Simulation summary

Within PBE, Pt3Au in Pm-3m, #221 is found to have a density of states within about 0.2 eV of the Fermi level of 1.096 states/eV per atom.
Within r2SCAN+SOC, AuGa3 in Pm-3n, #223 (remark: doubtful) is found to have a density of states within about 0.2 eV of the Fermi level of 0.387 states/eV per atom.
Within PBE+U, CuVOSe in Pmm2, #25 is found to have a density of states within about 0.2 eV of the Fermi level of 0.040 states/eV per atom, a spin polarisation near the Fermi level of 92.97 % and a largest spin moment on one atom of 1.918 μB.
Within LDA, HfW2N3 in P-3m1, #164 (in the HfNb2N3 lattice) is found to have a density of states within about 0.2 eV of the Fermi level of 0.413 states/eV per atom.
Within AM05, TaNbSe8 in P422, #89 is found to have a density of states within about 0.2 eV of the Fermi level of 0.259 states/eV per atom.
Within PBEsol, HfNb2WN2 in P4mm, #99 is found to have a density of states within about 0.2 eV of the Fermi level of 0.742 states/eV per atom, a Drude plasma energy (mean over directions) of 4.611 eV, a Drude plasma energy (in the basal plane) of 5.340 eV, a Drude plasma energy (along c) of 2.602 eV, a resistivity times mean free path, ρλ (mean over directions) of 9.594 10⁻¹⁶ Ω m² and a resistivity times mean free path, ρλ (in the basal plane) of 7.270 10⁻¹⁶ Ω m².
Within WC, HfMoSi in P3m1, #156 is found to have a density of states within about 0.2 eV of the Fermi level of 0.525 states/eV per atom and a mean Fermi velocity of 4.146 10⁵ m/s.
HfZrNbSe6 in P3m1, #156 was studied in LDA, where its density of states within about 0.2 eV of the Fermi level equals 0.359 states/eV per atom.
La2Cu2I in P-6m2, #187 was studied in PBE, where its density of states within about 0.2 eV of the Fermi level equals 0.747 states/eV per atom.
Within LDA, YNiC2 in Amm2, #38 ((001) biaxial strain, ε = -2%) is found to have a density of states within about 0.2 eV of the Fermi level of 0.344 states/eV per atom, a mean Fermi velocity of 3.366 10⁵ m/s, an energy relative to the unstrained cell of 9.609 meV/atom and a mean in-plane stress, positive in tension of -6.618 GPa.
Within r2SCAN, osmium(VI) oxide (OsO3) in Pm-3m, #221 is found to have a density of states within about 0.2 eV of the Fermi level of 0.382 states/eV per atom, a mean Fermi velocity of 7.043 10⁵ m/s, a shear modulus (Hill average) of 124.1 GPa, a Young's modulus (Hill average) of 319.2 GPa, an elastic constant C11 of 605.6 GPa and an elastic constant C12 of 69.98 GPa.
Within r2SCAN, WZrS2Te2 in P-6m2 (+1.5% biaxial strain in the (0001) plane) is found to have a density of states within about 0.2 eV of the Fermi level of 0.470 states/eV per atom.
MoRu in P-6m2, #187 ((0001) biaxial strain, ε = -2.4%) was studied in PBE, where its density of states within about 0.2 eV of the Fermi level equals 0.825 states/eV per atom, its mean Fermi velocity equals 5.597 10⁵ m/s, its energy relative to the unstrained cell equals 32.65 meV/atom and its mean in-plane stress, positive in tension equals -15.60 GPa.
titanium(II) selenide (TiSe) in P63/mmc, #194 was studied in PBE, where its density of states within about 0.2 eV of the Fermi level equals 0.634 states/eV per atom.
Within PBEsol, SnSi4CGe4 in Cm, #8 is found to have a density of states within about 0.2 eV of the Fermi level of 0.079 states/eV per atom.
BiVSe4 in P-6m2, #187 (+3% [11-20]/[0001] shear strain) was studied in PBE+D3(BJ), where its density of states within about 0.2 eV of the Fermi level equals 0.530 states/eV per atom, its spin polarisation near the Fermi level equals -8.64 %, its largest spin moment on one atom equals 0.989 μB, its energy relative to the unstrained cell equals -0.029 meV/atom and its shear stress equals -0.027 GPa.